Simulation summary

TaGa2Al, (100) surface slab, film thickness ca. 11 Å, Miller indices {110} referred to the underlying tetragonal lattice
functional: HISS
vacuum work function: 4.34 eV

Sc3Cu (space group Pnma, no. 62), (010) face, 8.7 Å thick layer
functional: HSE06 hybrid DFT
remark: doubtful
vacuum work function: 3.39 eV

AlB2-type HfB2 (space group P6/mmm), (10-11) surface, 19.2 Å film
functional: HSE03
vacuum work function: 4.30 eV
experiment: HfB2 (P6/mmm): work function = 3.6 eV (298 K)

Ca3Pt2Au (space group Cmmm, no. 65), (100) face, 9.8 Å thick layer
functional: DFT (PBEsol)
vacuum work function: 2.80 eV

LaN2 (space group Fm-3m, no. 225), (110) face, 4.1 Å thick layer
functional: r2SCAN meta-GGA
remark: doubtful: the cells may differ in a second way, such as a distortion that only some of them made, so their differences needn't come from the stated change
vacuum work function: 2.96 eV

Ni8In (space group I4/mmm, no. 139), (110) face, 10.7 Å thick layer
functional: BEEF-vdW
vacuum work function: 4.99 eV

Ag3ZnAl6 (space group P-3m1, no. 164), (10-10) face, 10.2 Å thick layer
functional: HSE03
vacuum work function: 4.20 eV

SrNiAl2 (space group R3m, no. 160), (11-20) face, 10.5 Å thick layer
functional: vdW-DF-cx
vacuum work function: 3.51 eV

VRuIrGa (space group F-43m), (110) surface, 8.5 Å film
functional: r2SCAN meta-GGA
vacuum work function: 4.72 eV

Ba3Ge4 (space group Immm, no. 71), (010) face, 7.5 Å thick layer
functional: HISS
vacuum work function: 3.26 eV

V2Rh3 (space group Immm, no. 71), (110) face, 4.3 Å thick layer
functional: DFT (PBEsol)
vacuum work function: 4.81 eV

HfTi2N2 (space group Immm, no. 71), (100) face, 9.3 Å thick layer
functional: DFT (PBEsol)
vacuum work function: 3.33 eV

Pt2AgCu4 (space group R3m, no. 160), (11-20) face, 5.4 Å thick layer
functional: DFT (PBEsol)
vacuum work function: 4.67 eV

MgNbCo2 (space group Fm-3m, no. 225), (110) face, 10.6 Å thick layer
functional: HSE06 hybrid DFT
remark: doubtful
vacuum work function: 4.28 eV

Ir7Rh2 (space group P-31m, no. 162), (0001) face, 13.2 Å thick layer
functional: DFT-LDA
vacuum work function: 5.72 eV

FeRh2Al8, (001) surface slab, ~11 Å thick, indexed on the ordered crystal's axes, outermost Al replaced by In
functional: HISS
remark: doubtful
vacuum work function: 4.55 eV